Computed values

crystal; space group; case; functional; remark; average electron effective mass [m0]
K5AuO2Te; P4/mmm, no. 123; -; DFT-PBEsol; -; 0.93
LiNbFeSn; F-43m, no. 216; -; r²SCAN+rVV10; -; 0.43
Na2CdSiSeS3; Cm, no. 8; -; DFT (r2SCAN); -; 0.31
W2S2SeTe; Cm, no. 8; -; rev-vdW-DF2; doubtful; 0.50
Cd3Hg2Te5; Imm2; -; r²SCAN+D3(BJ); -; 0.04
ScBiSb2Se6; Cm; sheet, 1 layer; SG4; -; 0.19
Ba4Sr3CaTe8; R-3m; -; r²SCAN+rVV10; -; 0.37
HfPt4S4Se6; Cm, no. 8; -; EV93; -; 0.61
Ge3As2P; C2/m, no. 12; freestanding sheet, layer count 1; rVV10; doubtful; 0.23
Ti2N2O; Cmc21; -; DFT-PBEsol; -; 0.92
AlCl3 (aluminium trichloride); R-3, no. 148; freestanding sheet, layer count 1; r²SCAN+rVV10; -; 1.28
RbLi2BiCl6; R-3, no. 148; -; DFT (r2SCAN); -; 1.12
Na3Ba3As2Bi; P-62m, no. 189; -; DFT (r2SCAN); -; 0.21
CoAsP; P21/c, no. 14; -; DFT-PBEsol; doubtful; 0.48
Sc2AlP3; C222, no. 21; -; hybrid DFT (HSE06); -; 1.36
Al2ZrO5; Cmcm, no. 63; -; DFT-PBEsol; -; 1.46
Be3HgTe2S2; Cmm2; -; WC; -; 0.16
PbCdSn2SeS3; Cm, no. 8; -; DFT-PBEsol; doubtful: the gap is so narrow that the bands may be inverted; 0.21
CsRb2I3Br6; C2/m, no. 12; -; PBEsol+D3(BJ); -; 0.73
SnSSe; P63mc, no. 186; freestanding sheet, 2 monolayers; DFT (LDA); -; 0.33
Rb2MgI4; I4/mmm, no. 139; -; DFT (r2SCAN); -; 0.68
MgZn4SeTe4; Cm, no. 8; -; DFT-PBEsol; -; 0.11
W2SeTe3; P2/m, no. 10; freestanding sheet, 2 monolayers; rVV10; -; 0.52
MgSiPAs; I212121, no. 24; -; MN12-SX; -; 0.36
CuC4N2H4Cl2; C2/m, no. 12; freestanding sheet, 3 monolayers; r²SCAN+D3(BJ)-ATM; doubtful; 8.00
Sr2P2O7 (distrontium diphosphate); C2/m, no. 12; -; r²SCAN+D3(BJ)-ATM; -; 0.51
GeAs2 (germanium diarsenide); Pbam, no. 55; freestanding sheet, 2 monolayers; DFT (LDA); -; 0.15
Ba2MnCrP4O14; P1, no. 1; -; DFT-PBEsol; doubtful; 2.48
Ca4H3F5; Pm, no. 6; -; DFT-PBEsol; -; 1.35
In3Ga2P5; C2, no. 5; -; DFT (r2SCAN); -; 0.10
SrAgAuSiTe3Se; P1, no. 1; -; DFT-PBEsol; doubtful: two programs disagree under PBEsol; 0.92
MgSb2F8; C2/m, no. 12; -; N12-SX; doubtful; 1.92